Computed values

Within WC, NbHf₃C₂Si₂ in P-6m2, #187 is found to have a density of states N(E) averaged over approximately E_F ± 0.4 eV of 0.391 states/eV per atom.